barium copper cobalt arsenide BaCuCoAs2 (I-4m2), (100) face, 4.1 Å film / GGA-PBE (remark: doubtful) / largest local spin magnetic moment μ_spin 0.139 μ_B